Relaxed structures from a DFT study of N on C's site at the C core of the basal 90° Shockley partial in SiC (P63mc)

They can include metastable forms and reference structures, such as a clean host or a free molecule. Learned potentials proposed many of the starting structures, and made any amorphous part.

The defect in the dipole's cell (C447NSi448, charge +1), relaxed in r2SCAN:
896
Lattice="19.5304 -20.1947 -1.4829 17.7455 20.1947 1.5496 0 0 12.3107" pbc="T T T"
N 7.003 -2.99 -0.082
Si 5.323 -2.254 -0.107
C 19.105 -17.971 -0.038
Si 20.901 -17.345 -0.038
C 20.985 -15.453 -0.013
C 15.69 -15.425 -0.016
Si 17.463 -14.802 -0.01
Si 22.776 -14.827 -0.006
C 17.5 -12.909 0.012
C 22.816 -12.923 0.021
Si 15.737 -12.277 0.013
Si 21.042 -12.287 0.02
Si 26.389 -12.314 0.045
C 10.428 -10.414 0.024
C 15.736 -10.397 0.033
C 21.053 -10.392 0.04
Si 13.964 -9.781 0.033
Si 19.273 -9.761 0.041
Si 24.62 -9.748 0.049
C 8.648 -7.947 0.005
Si 10.424 -7.362 0.037
C 31.814 -5.317 0.026
Si 6.931 -4.882 -0.031
Si 28.18 -4.575 0.035
C 33.739 -2.812 -0.01
C 28.17 -2.602 0
Si 31.969 -2.15 -0.025
C 26.4 -10.397 0.051
C 13.941 -7.901 0.052
C 19.25 -7.864 0.061
C 24.616 -7.831 0.065
C 29.974 -7.825 0.051
Si 15.698 -7.26 0.061
Si 21.023 -7.231 0.067
Si 26.399 -7.177 0.066
C 10.414 -5.509 0.062
C 15.643 -5.375 0.086
C 20.967 -5.339 0.088
C 26.384 -5.256 0.081
Si 12.145 -4.822 0.085
Si 17.393 -4.728 0.092
Si 22.737 -4.693 0.096
C 12.083 -2.936 0.133
C 17.275 -2.835 0.116
C 22.62 -2.799 0.126
Si 15.482 -2.219 0.126
Si 20.792 -2.187 0.12
Si 26.225 -2.075 0.132
C 20.575 -0.304 0.14
Si 18.77 0.322 0.13
Si 10.331 -2.402 0.16
C 15.253 -0.334 0.153
Si 13.43 0.28 0.198
Si 24.047 0.369 0.196
C 25.841 -0.22 0.301
C 9.894 -0.578 0.455
C 8.301 -0.585 1.081
C 29.623 -0.195 1.301
C 4.46 -2.879 1.437
Si 2.717 -2.214 1.444
C 2.938 -0.322 1.407
Si 4.759 0.291 1.367
Si 31.413 0.386 1.423
C 4.941 2.177 1.424
Si 6.778 2.769 1.437
Si 18.245 -17.333 1.504
C 23.659 -15.475 1.528
C 18.33 -15.442 1.525
Si 14.834 -14.777 1.526
Si 20.11 -14.812 1.53
C 14.857 -12.894 1.549
Si 7.765 -7.353 1.535
C 7.777 -5.477 1.514
C 31.001 -2.759 1.528
Si 7.9 -2.391 1.456
Si 34.671 -2.186 1.522
Si 29.21 -2.051 1.499
C 34.883 -0.292 1.486
Si 36.685 0.333 1.497
C 31.588 2.275 1.496
Si 33.361 2.881 1.509
Si 28.167 3.02 1.524
C 6.821 4.673 1.492
C 28.179 4.869 1.54
Si 29.949 5.45 1.538
Si 10.43 10.439 1.543
C 15.801 12.309 1.529
C 21.102 12.288 1.533
Si 17.583 12.93 1.526
Si 22.872 12.882 1.534
Si 12.242 12.975 1.527
C 17.647 14.824 1.504
C 22.914 14.779 1.51
Si 19.433 15.45 1.499
Si 14.1 15.485 1.501
C 19.561 17.347 1.467
Si 17.812 17.995 1.467
C 20.152 -12.914 1.554
C 25.489 -12.947 1.576
Si 13.092 -12.273 1.55
Si 18.383 -12.283 1.555
Si 23.713 -12.295 1.566
C 13.088 -10.406 1.568
C 18.389 -10.395 1.575
C 23.726 -10.39 1.583
Si 11.315 -9.808 1.566
Si 16.614 -9.766 1.576
Si 21.943 -9.755 1.583
Si 27.292 -9.747 1.594
C 11.302 -7.945 1.577
C 16.588 -7.876 1.597
C 21.928 -7.851 1.602
C 27.297 -7.819 1.601
Si 13.056 -7.3 1.593
Si 18.353 -7.243 1.603
Si 23.707 -7.21 1.607
Si 29.08 -7.17 1.589
C 13.019 -5.425 1.62
C 18.294 -5.355 1.626
C 23.665 -5.311 1.628
C 29.094 -5.236 1.576
Si 9.551 -4.925 1.602
Si 14.754 -4.753 1.63
Si 20.054 -4.714 1.632
Si 30.925 -4.66 1.562
Si 25.446 -4.645 1.631
C 10.512 2.084 1.648
C 21.249 2.229 1.647
C 26.431 2.39 1.638
Si 12.308 2.771 1.647
Si 17.702 2.837 1.641
Si 22.987 2.876 1.646
C 12.238 4.672 1.604
C 17.615 4.726 1.611
C 22.921 4.761 1.611
Si 8.628 5.288 1.56
Si 14.022 5.332 1.603
Si 19.38 5.364 1.607
Si 24.664 5.431 1.596
C 8.637 7.218 1.554
C 13.992 7.239 1.579
C 19.339 7.258 1.583
C 24.643 7.303 1.577
C 29.954 7.321 1.558
Si 12.205 7.865 1.569
Si 17.558 7.878 1.578
Si 22.869 7.893 1.579
Si 28.18 7.92 1.562
C 12.207 9.778 1.55
C 17.551 9.771 1.556
C 22.857 9.768 1.562
Si 15.776 10.407 1.55
Si 21.089 10.396 1.555
Si 26.398 10.379 1.565
C 9.547 -3.095 1.655
C 14.65 -2.86 1.662
C 19.933 -2.821 1.656
C 25.351 -2.746 1.669
Si 12.87 -2.26 1.683
Si 18.125 -2.202 1.657
Si 23.486 -2.157 1.669
C 17.919 -0.317 1.671
C 23.218 -0.279 1.721
Si 16.107 0.309 1.683
Si 21.418 0.338 1.683
C 15.938 2.201 1.651
C 12.575 -0.378 1.764
Si 10.71 0.189 1.892
Si 26.624 0.544 1.883
Si 7.482 0.207 2.752
Si 28.833 0.548 2.805
C 5.618 -0.362 2.876
C 19.105 -17.971 3.04
Si 20.901 -17.346 3.04
Si 6.929 -4.857 3.049
C 7.005 -2.981 2.976
Si 5.328 -2.249 2.979
C 32.24 -0.263 2.975
Si 2.074 0.321 2.957
Si 34.037 0.349 3.019
C 7.686 2.099 2.962
C 2.243 2.21 2.978
C 34.207 2.239 3.046
C 29.009 2.395 3.041
Si 4.055 2.825 2.974
Si 30.768 2.943 3.043
Si 5.931 5.332 3.033
C 14.978 14.841 3.043
C 20.292 14.807 3.042
Si 22.066 15.417 3.046
Si 16.778 15.464 3.039
C 16.9 17.362 3.012
C 20.985 -15.453 3.065
C 15.69 -15.425 3.061
Si 17.463 -14.802 3.067
Si 22.777 -14.827 3.072
C 17.5 -12.909 3.09
C 22.816 -12.923 3.099
Si 15.737 -12.277 3.091
Si 21.042 -12.287 3.097
Si 26.39 -12.314 3.123
C 10.428 -10.413 3.101
C 15.736 -10.397 3.111
C 21.053 -10.392 3.117
C 26.4 -10.397 3.129
Si 13.964 -9.78 3.111
Si 19.273 -9.761 3.118
Si 24.62 -9.748 3.127
C 8.646 -7.945 3.08
C 13.941 -7.901 3.13
C 19.25 -7.864 3.139
C 24.616 -7.831 3.142
C 29.974 -7.825 3.129
Si 10.422 -7.36 3.115
Si 15.697 -7.26 3.139
Si 21.023 -7.231 3.144
Si 26.4 -7.177 3.144
C 10.411 -5.508 3.14
C 31.814 -5.317 3.103
Si 28.18 -4.575 3.113
C 33.739 -2.812 3.068
C 28.171 -2.601 3.078
Si 31.969 -2.15 3.053
Si 9.548 2.693 3.138
C 9.528 4.624 3.118
C 14.936 4.709 3.149
C 25.546 4.833 3.136
C 30.813 4.817 3.071
Si 11.322 5.297 3.133
Si 16.71 5.353 3.145
Si 22.031 5.381 3.145
Si 27.301 5.466 3.09
C 11.311 7.219 3.11
C 16.671 7.251 3.12
C 21.996 7.268 3.121
C 27.295 7.328 3.099
Si 9.531 7.866 3.094
Si 14.885 7.872 3.114
Si 20.22 7.882 3.118
Si 25.52 7.912 3.112
C 9.537 9.788 3.083
C 14.883 9.772 3.093
C 20.208 9.768 3.097
C 25.511 9.776 3.105
Si 13.105 10.416 3.086
Si 18.437 10.402 3.091
Si 23.738 10.384 3.098
C 13.128 12.328 3.069
C 18.459 12.299 3.069
C 23.739 12.263 3.078
Si 14.92 12.944 3.064
Si 20.233 12.915 3.068
C 15.643 -5.375 3.164
C 20.967 -5.339 3.166
C 26.384 -5.256 3.158
Si 12.14 -4.821 3.163
Si 17.392 -4.728 3.17
Si 22.737 -4.693 3.173
C 12.077 -2.934 3.207
C 17.275 -2.835 3.194
C 22.619 -2.799 3.204
Si 10.318 -2.405 3.237
Si 15.481 -2.219 3.204
Si 20.792 -2.187 3.198
Si 26.225 -2.075 3.21
C 15.253 -0.334 3.231
C 20.575 -0.304 3.217
Si 18.77 0.322 3.208
C 13.245 2.17 3.199
C 18.605 2.215 3.184
C 23.867 2.26 3.191
Si 15.021 2.818 3.184
Si 20.357 2.85 3.18
Si 25.57 2.97 3.175
C 20.276 4.737 3.151
Si 13.428 0.279 3.276
Si 24.047 0.369 3.274
C 25.841 -0.22 3.379
C 9.891 -0.574 3.528
C 8.306 -0.561 4.176
C 29.623 -0.195 4.379
Si 4.755 0.296 4.444
C 4.439 -2.877 4.523
Si 7.891 -2.39 4.519
Si 2.713 -2.213 4.527
C 2.933 -0.319 4.487
Si 31.413 0.386 4.5
C 4.939 2.182 4.505
Si 6.778 2.768 4.514
C 19.565 17.348 4.541
Si 17.814 17.995 4.543
C 18.011 19.89 4.517
Si 18.246 -17.333 4.582
C 23.658 -15.473 4.607
C 18.33 -15.442 4.603
Si 14.834 -14.777 4.604
Si 20.111 -14.813 4.608
C 14.857 -12.894 4.626
C 20.152 -12.914 4.632
Si 13.092 -12.273 4.628
Si 18.384 -12.283 4.633
Si 23.713 -12.296 4.644
C 13.088 -10.405 4.645
Si 11.314 -9.808 4.644
Si 7.765 -7.353 4.616
C 7.778 -5.493 4.597
Si 30.925 -4.66 4.64
C 31.001 -2.759 4.605
Si 34.672 -2.186 4.599
Si 29.21 -2.051 4.576
C 34.884 -0.292 4.563
Si 36.685 0.333 4.575
C 31.588 2.275 4.574
Si 33.361 2.881 4.587
Si 28.167 3.02 4.602
C 6.822 4.673 4.569
C 28.179 4.869 4.618
Si 8.628 5.288 4.638
Si 29.949 5.451 4.615
C 8.637 7.218 4.632
C 29.954 7.321 4.636
Si 12.205 7.865 4.647
Si 28.18 7.921 4.64
C 12.207 9.778 4.628
C 17.551 9.771 4.634
C 22.856 9.768 4.639
Si 10.43 10.439 4.621
Si 15.776 10.407 4.628
Si 21.088 10.394 4.633
Si 26.397 10.38 4.642
C 15.801 12.309 4.606
C 21.1 12.283 4.611
Si 17.584 12.93 4.604
Si 22.869 12.882 4.614
Si 12.242 12.975 4.605
C 17.647 14.824 4.581
C 22.908 14.763 4.588
Si 19.434 15.45 4.577
Si 14.1 15.485 4.579
C 25.489 -12.947 4.654
C 18.389 -10.395 4.653
C 23.726 -10.391 4.661
Si 16.614 -9.766 4.654
Si 21.943 -9.755 4.661
Si 27.292 -9.747 4.671
C 11.301 -7.944 4.655
C 16.588 -7.875 4.675
C 21.928 -7.851 4.68
C 27.297 -7.819 4.679
Si 13.055 -7.299 4.67
Si 18.352 -7.243 4.681
Si 23.707 -7.21 4.685
Si 29.08 -7.17 4.667
C 13.016 -5.424 4.698
C 18.294 -5.355 4.704
C 23.665 -5.311 4.705
C 29.094 -5.236 4.654
Si 9.542 -4.919 4.681
Si 14.752 -4.753 4.707
Si 20.053 -4.714 4.71
Si 25.446 -4.645 4.708
C 9.553 -3.088 4.743
C 14.646 -2.86 4.739
C 19.932 -2.821 4.734
C 25.351 -2.746 4.746
Si 18.124 -2.202 4.735
Si 23.486 -2.157 4.747
C 17.918 -0.317 4.748
C 10.51 2.083 4.725
C 15.938 2.201 4.728
C 21.249 2.229 4.724
C 26.431 2.39 4.716
Si 12.306 2.77 4.725
Si 17.702 2.837 4.718
Si 22.987 2.876 4.723
C 12.237 4.671 4.682
C 17.615 4.726 4.689
C 22.921 4.761 4.688
Si 14.022 5.332 4.681
Si 19.38 5.364 4.685
Si 24.664 5.431 4.674
C 13.992 7.239 4.656
C 19.34 7.258 4.661
C 24.643 7.302 4.655
Si 17.559 7.878 4.656
Si 22.869 7.893 4.657
Si 12.865 -2.26 4.76
C 12.573 -0.379 4.841
C 23.218 -0.279 4.799
Si 16.106 0.309 4.761
Si 21.418 0.338 4.76
Si 10.706 0.187 4.968
Si 26.624 0.544 4.96
Si 7.489 0.21 5.826
Si 28.834 0.548 5.882
C 5.619 -0.361 5.951
Si 2.072 0.322 6.034
C 7.686 2.103 6.044
C 19.106 -17.971 6.118
Si 20.901 -17.346 6.118
C 20.985 -15.453 6.143
C 15.69 -15.425 6.139
Si 17.463 -14.802 6.145
Si 6.931 -4.855 6.122
C 7.008 -2.98 6.071
C 33.74 -2.812 6.145
Si 5.331 -2.251 6.05
Si 31.97 -2.15 6.13
C 32.24 -0.263 6.053
Si 34.038 0.349 6.097
C 2.243 2.211 6.057
C 34.207 2.238 6.123
C 29.009 2.395 6.119
Si 4.055 2.828 6.052
Si 30.768 2.943 6.121
C 30.813 4.817 6.149
Si 5.931 5.332 6.11
C 13.128 12.328 6.146
C 18.458 12.299 6.146
Si 14.92 12.944 6.142
Si 20.232 12.915 6.145
C 14.978 14.841 6.121
C 20.289 14.806 6.121
Si 22.066 15.419 6.12
Si 16.779 15.464 6.116
C 16.901 17.362 6.088
Si 22.777 -14.828 6.151
C 17.5 -12.909 6.167
C 22.816 -12.924 6.177
Si 15.737 -12.277 6.169
Si 21.042 -12.287 6.175
Si 26.39 -12.314 6.2
C 10.428 -10.414 6.179
C 15.736 -10.397 6.188
C 21.053 -10.392 6.195
C 26.4 -10.398 6.207
Si 13.964 -9.78 6.188
Si 19.273 -9.761 6.196
Si 24.62 -9.748 6.204
C 8.647 -7.949 6.16
C 13.94 -7.9 6.207
C 19.25 -7.864 6.216
C 24.616 -7.831 6.22
C 29.974 -7.825 6.206
Si 10.42 -7.358 6.193
Si 15.697 -7.26 6.216
Si 21.023 -7.231 6.222
Si 26.4 -7.177 6.221
C 10.409 -5.507 6.218
C 15.642 -5.375 6.242
C 20.967 -5.339 6.244
C 26.384 -5.256 6.236
C 31.815 -5.317 6.181
Si 12.139 -4.82 6.241
Si 17.392 -4.728 6.247
Si 28.18 -4.575 6.191
C 28.171 -2.602 6.156
Si 9.546 2.694 6.216
C 9.529 4.625 6.195
C 14.936 4.709 6.226
C 20.276 4.737 6.229
C 25.546 4.833 6.213
Si 11.322 5.297 6.21
Si 16.71 5.353 6.223
Si 22.031 5.381 6.223
Si 27.301 5.466 6.168
C 11.311 7.219 6.188
C 16.671 7.251 6.198
C 21.996 7.268 6.199
C 27.295 7.328 6.177
Si 9.531 7.866 6.172
Si 14.885 7.872 6.192
Si 20.219 7.882 6.196
Si 25.52 7.912 6.19
C 9.537 9.788 6.16
C 14.883 9.772 6.17
C 20.207 9.767 6.175
C 25.511 9.776 6.183
Si 13.105 10.416 6.164
Si 18.437 10.402 6.169
Si 23.737 10.383 6.176
C 23.739 12.259 6.156
Si 22.737 -4.693 6.251
C 12.079 -2.934 6.29
C 17.273 -2.835 6.272
C 22.619 -2.799 6.281
Si 10.319 -2.407 6.314
Si 15.479 -2.219 6.282
Si 20.792 -2.187 6.276
Si 26.225 -2.075 6.288
C 15.252 -0.335 6.309
C 20.575 -0.304 6.295
Si 18.77 0.322 6.285
C 13.245 2.169 6.277
C 18.605 2.215 6.261
C 23.867 2.26 6.269
Si 15.021 2.818 6.262
Si 20.357 2.851 6.258
Si 25.57 2.97 6.253
Si 13.427 0.278 6.354
Si 24.047 0.369 6.351
C 25.841 -0.22 6.456
C 9.893 -0.575 6.609
C 8.306 -0.558 7.258
C 29.623 -0.195 7.456
Si 4.756 0.296 7.516
C 4.439 -2.878 7.601
Si 7.89 -2.387 7.596
Si 2.713 -2.213 7.603
C 2.933 -0.319 7.564
C 34.884 -0.292 7.642
Si 31.413 0.386 7.578
C 4.939 2.182 7.583
Si 6.778 2.769 7.591
C 6.821 4.674 7.648
C 19.558 17.348 7.622
Si 17.812 17.995 7.623
C 18.009 19.89 7.596
Si 18.245 -17.333 7.659
C 23.659 -15.475 7.686
C 18.329 -15.442 7.68
Si 14.833 -14.777 7.682
Si 20.11 -14.812 7.685
C 14.857 -12.894 7.704
C 20.152 -12.914 7.709
C 25.489 -12.947 7.732
Si 13.092 -12.273 7.706
Si 18.383 -12.283 7.71
Si 23.713 -12.295 7.722
C 13.087 -10.405 7.723
C 18.389 -10.395 7.73
C 23.726 -10.39 7.739
Si 11.314 -9.807 7.721
Si 16.614 -9.766 7.731
Si 21.943 -9.755 7.738
Si 27.292 -9.747 7.749
C 11.3 -7.943 7.733
Si 7.765 -7.353 7.692
Si 13.054 -7.299 7.748
Si 29.08 -7.17 7.744
C 7.777 -5.493 7.677
C 29.094 -5.236 7.731
Si 30.925 -4.66 7.717
C 31.001 -2.759 7.683
Si 34.672 -2.186 7.679
Si 29.21 -2.051 7.654
Si 36.685 0.333 7.653
C 31.588 2.275 7.651
Si 33.361 2.881 7.665
Si 28.167 3.02 7.68
C 28.179 4.869 7.695
Si 8.628 5.288 7.715
Si 29.949 5.45 7.693
C 8.637 7.218 7.71
C 13.992 7.239 7.734
C 19.339 7.257 7.738
C 24.643 7.303 7.733
C 29.954 7.321 7.714
Si 12.205 7.865 7.725
Si 17.559 7.878 7.734
Si 22.869 7.893 7.734
Si 28.18 7.92 7.717
C 12.207 9.778 7.705
C 17.551 9.77 7.712
C 22.856 9.767 7.717
Si 10.43 10.439 7.698
Si 15.776 10.406 7.706
Si 21.088 10.394 7.711
Si 26.398 10.379 7.721
C 15.8 12.309 7.684
C 21.099 12.282 7.688
Si 17.583 12.93 7.681
Si 22.869 12.883 7.689
Si 12.242 12.975 7.683
C 17.645 14.823 7.659
C 22.908 14.762 7.665
Si 14.1 15.485 7.656
Si 19.433 15.45 7.654
C 16.588 -7.875 7.752
C 21.928 -7.851 7.757
C 27.297 -7.819 7.756
Si 18.352 -7.243 7.758
Si 23.707 -7.21 7.762
C 13.016 -5.424 7.776
C 18.294 -5.355 7.781
C 23.665 -5.311 7.783
Si 9.541 -4.919 7.758
Si 14.752 -4.753 7.786
Si 20.054 -4.714 7.787
Si 25.446 -4.645 7.786
C 9.552 -3.087 7.826
C 14.645 -2.86 7.82
C 19.932 -2.821 7.811
C 25.351 -2.746 7.824
Si 12.864 -2.261 7.84
Si 18.125 -2.202 7.812
Si 23.486 -2.157 7.825
C 17.918 -0.317 7.826
Si 16.106 0.309 7.838
Si 21.418 0.338 7.838
C 10.51 2.083 7.804
C 15.938 2.201 7.806
C 21.249 2.229 7.802
C 26.431 2.39 7.794
Si 12.306 2.77 7.803
Si 17.702 2.837 7.796
Si 22.987 2.876 7.801
C 12.237 4.671 7.759
C 17.615 4.726 7.767
C 22.921 4.761 7.766
Si 14.022 5.332 7.759
Si 19.38 5.364 7.763
Si 24.664 5.431 7.751
C 12.573 -0.379 7.921
C 23.218 -0.279 7.876
Si 10.706 0.187 8.045
Si 26.624 0.544 8.038
Si 7.489 0.212 8.898
C 5.621 -0.361 9.025
Si 28.833 0.548 8.96
Si 5.328 -2.248 9.121
C 32.24 -0.263 9.131
Si 2.074 0.321 9.111
C 7.686 2.103 9.123
C 2.243 2.21 9.136
Si 4.056 2.825 9.131
C 19.105 -17.971 9.196
Si 20.901 -17.345 9.196
C 20.985 -15.453 9.221
C 15.69 -15.425 9.217
Si 17.463 -14.802 9.223
Si 22.776 -14.827 9.228
C 17.5 -12.909 9.245
Si 15.737 -12.277 9.246
C 8.645 -7.944 9.241
Si 6.927 -4.858 9.195
C 7.004 -2.982 9.166
C 33.739 -2.812 9.223
C 28.171 -2.601 9.233
Si 31.969 -2.15 9.208
Si 34.037 0.349 9.175
C 34.207 2.239 9.201
C 29.009 2.395 9.197
Si 30.768 2.943 9.198
C 30.813 4.817 9.226
Si 5.931 5.333 9.188
Si 27.301 5.466 9.245
Si 9.531 7.866 9.249
C 9.537 9.788 9.238
C 14.883 9.772 9.248
Si 13.105 10.416 9.242
Si 18.437 10.402 9.247
C 13.128 12.328 9.224
C 18.457 12.298 9.224
C 23.738 12.259 9.233
Si 14.92 12.944 9.22
Si 20.232 12.915 9.222
C 14.978 14.841 9.199
C 20.289 14.806 9.198
Si 22.066 15.419 9.192
Si 16.778 15.464 9.194
C 16.901 17.362 9.169
C 22.816 -12.923 9.255
Si 21.042 -12.287 9.253
Si 26.389 -12.314 9.278
C 10.428 -10.413 9.257
C 15.736 -10.397 9.266
C 21.053 -10.392 9.273
C 26.4 -10.397 9.284
Si 13.964 -9.78 9.266
Si 19.273 -9.761 9.274
Si 24.62 -9.748 9.282
C 13.941 -7.901 9.285
C 19.25 -7.864 9.294
C 24.616 -7.831 9.298
C 29.974 -7.825 9.284
Si 10.421 -7.358 9.272
Si 15.697 -7.26 9.294
Si 21.023 -7.231 9.299
Si 26.4 -7.177 9.299
C 10.408 -5.505 9.298
C 15.643 -5.375 9.319
C 20.967 -5.339 9.321
C 26.384 -5.256 9.314
C 31.814 -5.317 9.259
Si 12.14 -4.821 9.32
Si 17.393 -4.728 9.324
Si 22.737 -4.693 9.329
Si 28.18 -4.575 9.269
C 17.275 -2.835 9.349
C 18.605 2.215 9.339
C 23.867 2.26 9.346
Si 9.547 2.695 9.294
Si 15.021 2.818 9.339
Si 20.358 2.851 9.336
Si 25.57 2.97 9.33
C 9.529 4.625 9.273
C 14.936 4.709 9.304
C 20.276 4.737 9.307
C 25.546 4.833 9.291
Si 11.322 5.298 9.288
Si 16.711 5.353 9.3
Si 22.031 5.381 9.301
C 11.311 7.22 9.265
C 16.671 7.251 9.276
C 21.996 7.268 9.277
C 27.295 7.328 9.255
Si 14.885 7.872 9.27
Si 20.219 7.882 9.274
Si 25.52 7.912 9.268
C 20.207 9.767 9.253
C 25.511 9.776 9.261
Si 23.737 10.383 9.253
C 12.074 -2.935 9.373
C 22.62 -2.799 9.359
Si 10.315 -2.409 9.394
Si 15.481 -2.219 9.359
Si 20.792 -2.188 9.353
Si 26.225 -2.075 9.365
C 15.253 -0.334 9.386
C 20.575 -0.304 9.373
Si 13.429 0.28 9.431
Si 18.77 0.322 9.363
Si 24.047 0.369 9.429
C 13.246 2.17 9.355
C 25.841 -0.22 9.534
C 9.888 -0.579 9.693
C 8.298 -0.555 10.341
C 29.623 -0.195 10.534
C 2.938 -0.322 10.643
Si 4.761 0.289 10.592
Si 18.245 -17.333 10.737
C 4.458 -2.881 10.685
Si 7.897 -2.383 10.656
Si 2.716 -2.214 10.685
Si 29.21 -2.051 10.732
C 34.883 -0.292 10.719
Si 36.685 0.333 10.73
Si 31.413 0.386 10.656
C 4.942 2.175 10.664
C 31.588 2.275 10.729
Si 6.779 2.769 10.669
Si 33.361 2.881 10.742
C 6.821 4.674 10.726
C 17.646 14.824 10.737
C 22.906 14.762 10.742
Si 19.434 15.45 10.731
Si 14.1 15.485 10.734
C 19.564 17.347 10.703
Si 17.814 17.995 10.702
C 18.012 19.89 10.675
C 23.658 -15.475 10.763
C 18.329 -15.442 10.758
Si 14.833 -14.777 10.759
Si 20.11 -14.812 10.763
C 14.857 -12.894 10.782
C 20.152 -12.914 10.787
C 25.489 -12.947 10.809
Si 13.092 -12.273 10.783
Si 18.383 -12.283 10.788
Si 23.713 -12.295 10.799
C 13.088 -10.405 10.801
C 18.389 -10.395 10.808
C 23.726 -10.39 10.816
Si 11.314 -9.808 10.798
Si 16.614 -9.766 10.809
Si 21.943 -9.755 10.816
Si 27.292 -9.747 10.827
C 11.302 -7.945 10.81
C 16.588 -7.876 10.829
C 21.928 -7.851 10.835
C 27.297 -7.819 10.834
Si 7.764 -7.353 10.773
Si 13.056 -7.3 10.826
Si 18.353 -7.243 10.836
Si 23.707 -7.21 10.84
Si 29.08 -7.17 10.822
C 7.774 -5.476 10.76
C 29.094 -5.236 10.809
Si 9.547 -4.922 10.839
Si 30.925 -4.66 10.795
C 31.001 -2.759 10.761
Si 34.671 -2.186 10.756
Si 28.167 3.02 10.757
C 12.238 4.672 10.837
C 17.615 4.726 10.845
C 22.921 4.761 10.844
C 28.179 4.869 10.773
Si 8.628 5.288 10.793
Si 14.022 5.332 10.836
Si 19.38 5.364 10.841
Si 24.664 5.43 10.829
Si 29.949 5.451 10.771
C 8.637 7.218 10.788
C 13.992 7.239 10.812
C 19.34 7.258 10.816
C 24.643 7.302 10.81
C 29.954 7.321 10.791
Si 12.205 7.865 10.802
Si 17.559 7.878 10.811
Si 22.869 7.893 10.812
Si 28.18 7.921 10.795
C 12.207 9.778 10.783
C 17.551 9.771 10.79
C 22.856 9.768 10.795
Si 10.43 10.439 10.776
Si 15.776 10.407 10.783
Si 21.088 10.394 10.788
Si 26.397 10.381 10.799
C 15.801 12.309 10.762
C 21.099 12.283 10.766
Si 17.584 12.93 10.759
Si 22.868 12.881 10.765
Si 12.242 12.975 10.76
C 13.019 -5.425 10.853
C 18.294 -5.355 10.859
C 23.665 -5.311 10.861
Si 14.754 -4.753 10.863
Si 20.054 -4.714 10.865
Si 25.446 -4.645 10.864
C 9.533 -3.088 10.919
C 14.649 -2.86 10.895
C 19.933 -2.821 10.889
C 25.351 -2.746 10.901
Si 12.87 -2.26 10.916
Si 18.125 -2.202 10.889
Si 23.486 -2.157 10.902
C 17.919 -0.317 10.903
Si 16.107 0.309 10.916
Si 21.418 0.338 10.916
C 10.511 2.083 10.881
C 15.938 2.201 10.883
C 21.249 2.229 10.88
C 26.431 2.39 10.871
Si 12.308 2.771 10.88
Si 17.702 2.837 10.874
Si 22.987 2.876 10.879
C 12.575 -0.378 10.998
C 23.218 -0.279 10.954
Si 10.71 0.187 11.124
Si 26.624 0.544 11.116
Si 7.496 0.218 11.977
Si 28.833 0.548 12.038
C 5.639 -0.385 12.104
C 32.24 -0.263 12.208
Si 2.073 0.322 12.189
C 7.687 2.103 12.2
C 2.243 2.211 12.212
Si 4.055 2.826 12.207
C 16.9 17.362 12.246
Si 34.037 0.349 12.253
C 34.207 2.239 12.279
C 29.009 2.395 12.274
Si 30.768 2.943 12.276
C 30.813 4.817 12.304
Si 5.93 5.333 12.266
Si 27.301 5.466 12.323
C 11.311 7.22 12.343
C 27.295 7.328 12.332
Si 9.531 7.866 12.327
Si 14.885 7.872 12.347
Si 25.52 7.912 12.345
C 9.537 9.788 12.316
C 14.883 9.772 12.326
C 20.208 9.768 12.331
C 25.511 9.776 12.339
Si 13.105 10.416 12.319
Si 18.437 10.402 12.325
Si 23.737 10.383 12.331
C 13.128 12.328 12.302
C 18.458 12.299 12.302
C 23.739 12.263 12.311
Si 14.92 12.944 12.297
Si 20.232 12.915 12.299
C 14.978 14.841 12.277
C 20.291 14.807 12.277
Si 22.065 15.415 12.266
Si 16.778 15.464 12.272
C 13.246 2.17 12.432
C 18.605 2.215 12.417
C 23.867 2.26 12.424
Si 9.55 2.695 12.372
Si 15.022 2.819 12.417
Si 20.358 2.851 12.413
Si 25.57 2.97 12.408
C 9.529 4.625 12.351
C 14.936 4.71 12.382
C 20.276 4.737 12.384
C 25.546 4.833 12.369
Si 11.322 5.298 12.366
Si 16.711 5.353 12.378
Si 22.031 5.381 12.378
C 16.671 7.252 12.354
C 21.996 7.268 12.355
Si 20.22 7.882 12.352
C 18.011 19.89 13.751
